Calculated properties

## FePt$_{2}$Ni in Pmm2
GGA-PBEsol results
net magnetization: 1.07 μB per atom

## BN in P-6m2, sheet, 4 layers
LDA results
remark: doubtful
CBM depth below vacuum: 1.94 eV
measured: BN (cubic, F-43m): electron affinity = -0.3 eV

## GaVC2 in P63mc
GGA-PBEsol results
K$_{0}$: 172 GPa

## WMoSi$_{4}$ in Cmme, W$_{\mathrm{Mo}}$[0] defect, simulation box of 36 atoms
GGA-PBEsol results
electronic density of states near the Fermi level (within about 0.4 eV): 0.123 states/eV per atom

## Pt4GeSi in C2/m, (010) surface, 8.0 Å film
r²SCAN results
electronic density of states near the Fermi level (within about 0.2 eV): 0.490 states/eV per atom

## Be$_{3}$Zn$_{3}$S$_{4}$Se$_{2}$ (010) in Cm, 16.8 Å slab
HSE06@PBE results
VBM depth below vacuum: 6.78 eV

## In3Ga2P5 in I-4m2, (100) surface, 4.1 Å film
r²SCAN results
remark: doubtful: it includes the strain energy of another functional's geometry
surface energy per unit area: 0.61 J m⁻²

## SnBi in I$\bar{4}$m2
GGA-PBE results
electronic density of states near the Fermi level (within about 0.2 eV): 0.541 states/eV per atom
mean Fermi velocity ⟨v$_{F}$⟩: 10.51 10⁵ m/s